Calculated properties

Compound  Space group  Case  Theory  Mean nearest-neighbor separation [Å]  Minimum distance from Lu to its nearest neighbors [Å]  Maximum first-shell bond length around lutetium [Å]
rhombohedral lutetium gallium aluminum sulfide (LuGa2AlS6)  R3  +4.5% biaxial strain in the (0001) plane, other dimensions held  DFT (PBEsol)  2.433  2.705  2.705